First-principles data

Task: estimate the SevenNet-l3i5 (machine-learned potential) result for cubic perovskite rubidium zinc fluoride ((111) plane strained biaxially by +1.5%).
Answer: strain energy per atom 2.551 meV/atom and average in-plane stress (tensile positive) 1.827 GPa

Task: estimate the PBE+U result for monoclinic Na8Mn5O10 (sodium manganese oxide) (space group Cm, no. 8).
Answer: lattice parameter a 8.825 Å, unit cell dimension b 14.06 Å, lattice parameter c 5.754 Å and cell angle beta (conventional cell) 112.6 degrees

Q: What does PBEsol give for rhombohedral GaAl4As5 (gallium aluminum arsenide) (space group R3m, no. 160)?
A: The D_calc is 4.009 g/cm3, the ⟨d_NN⟩ is 2.458 Å, the lattice parameter a is 4.015 Å, the lattice parameter c is 49.15 Å and the average As-site bond length (4 nearest neighbors) is 2.458 Å.

Task: estimate the PBEsol result for beta-copper pyrophosphate ((100) plane strained biaxially by -0.5%) (remark: not the ground state).
Answer: density of electronic states g(E) within roughly 0.4 eV on either side of the Fermi level 0.178 states/eV per atom, near-E_F spin polarization -18.48 %, largest local spin magnetic moment μ_spin 0.602 μ_B, strain energy per atom 0.447 meV/atom and average in-plane stress (tensile positive) -0.933 GPa

Q: What does Stillinger-Weber (force field) give for Zn5S4Se (space group I-4m2)?
A: The V/N is 20.4 Å³/atom.

Task: estimate the GFN1-xTB (tight binding) result for willemite-II silicon nitride (uniaxially strained by +2.4% along [111]).
Answer: computed lowest direct band-gap energy E_dir 4.772 eV
Experiment gives unstrained Si3N4 (c (cubic), Fd-3m) a band gap of 4.8 eV.

Q: What does PBEsol give for tetragonal Zn2SSe (space group P-4m2, no. 115) (ε_biax = +3% in the (100) plane, all other strains zero)?
A: The strain energy per atom is 17.51 meV/atom and the average in-plane stress (tensile positive) is 4.429 GPa.

Task: estimate the PBE result for orthorhombic intermetallic LuYZrTa (space group Pmm2, no. 25) (under 4 GPa).
Answer: density of electronic states g(E) within roughly 0.2 eV on either side of the Fermi level 0.973 states/eV per atom and average Fermi velocity 2.559 10⁵ m/s

Q: What does PBEsol give for rhombohedral intermetallic LuYHg6 (space group R-3m, no. 166)?
A: The density of electronic states g(E) within roughly 0.2 eV on either side of the Fermi level is 0.374 states/eV per atom.

Q: What does AM05 give for trigonal Zr2HfO6 (zirconium hafnium oxide) (space group P-3m1, no. 164) (under 7.5 GPa)?
A: The conduction-band effective mass is 0.83 mₑ.

Task: estimate the PBEsol result for hexagonal NbMoSe4 (niobium molybdenum selenide) (space group P-6m2, no. 187).
Answer: density of electronic states g(E) within roughly 0.2 eV on either side of the Fermi level 0.468 states/eV per atom

Q: What does PBE give for tetragonal praseodymium oxychloride (space group P4/nmm, no. 129)?
A: The density of electronic states g(E) within roughly 0.2 eV on either side of the Fermi level is 3.844 states/eV per atom, the near-E_F spin polarization is 100 % and the largest local spin magnetic moment μ_spin is 1.951 μ_B.

Task: estimate the PET-OMAD-S (machine-learned potential) result for trigonal VZr2N3 (vanadium zirconium nitride) (space group P-3m1, no. 164).
Answer: G_H 122.0 GPa, VRH Young's modulus 314.3 GPa, elastic stiffness constant C11 383.0 GPa, elastic stiffness constant C12 156.3 GPa, elastic stiffness constant C13 194.9 GPa and elastic stiffness constant C33 366.4 GPa

Q: What does r2SCAN give for tetragonal intermetallic RuNi (space group P4/mmm, no. 123) (shear strain of +1.5% between the [001] and [100] directions) (remark: without LO-TO splitting)?
A: The maximum zone-center phonon frequency (no LO-TO splitting) is 240 cm-1.

Task: estimate the r2SCANh result for orthorhombic TaVO5 (tantalum vanadium oxide) (space group Pmc21, no. 26) (fixed TaNbO5 cell).
Answer: computed energy band gap 2.33 eV

Q: What does PBEsol give for L10 PdPt?
A: The elastic stiffness constant C13 is 215.8 GPa, the elastic stiffness constant C33 is 306.9 GPa, the elastic stiffness constant C44 is 89.02 GPa, the polycrystalline Poisson's ratio ν (Hill average) is 0.370, the polycrystalline longitudinal elastic wave velocity v_l is 4.495 km/s and the speed of sound (shear waves, polycrystal) is 2.041 km/s.

Q: What does HSE06 give for cinnabar-type mercury telluride?
A: The computed energy band gap is 1.17 eV.
When HgTe (F-43m) is measured, the band gap is 0.0 eV (300 K).

Task: estimate the PBE result for monoclinic InCu3O2 (indium copper oxide) (space group P2, no. 3) ((001) plane strained biaxially by +2.4%).
Answer: longest O–X distance (X = first-shell neighbor) 1.898 Å and strain perpendicular to the (001) plane -4.079 %

Q: What does MACE-MPA-0+D3(BJ) (machine-learned potential) give for In3GaSb4 (space group P-43m)?
A: The Vickers hardness H_V from an empirical formula is 2.835 GPa, the polycrystalline longitudinal elastic wave velocity v_l is 3.578 km/s, the speed of sound (shear waves, polycrystal) is 1.824 km/s and the Debye temperature (elastic) is 189.4 K.

Q: What does revPBE give for delta-hafnium nitride?
A: The density of electronic states g(E) within roughly 0.2 eV on either side of the Fermi level is 0.318 states/eV per atom and the average Fermi velocity is 10.52 10⁵ m/s.

Q: What does PBEsol give for CuAgBr2 (space group R3m) (-3% uniaxial strain along [0001])?
A: The computed lowest direct band-gap energy E_dir is 0.352 eV.

Q: What does LDA give for trigonal B2NP (space group P3m1, no. 156) (+1% uniaxial deformation along [1-100], cell otherwise fixed) (remark: without LO-TO splitting)?
A: The maximum zone-center phonon frequency (no LO-TO splitting) is 1008 cm-1.

Task: estimate the PBEsol result for stannite Cu2CdSiTe4 (space group I-42m).
Answer: formation enthalpy -0.11 eV/atom

Q: What does PBE give for triclinic YW6P4Cl4 (space group P-1, no. 2)?
A: The density of electronic states g(E) within roughly 0.4 eV on either side of the Fermi level is 0.257 states/eV per atom.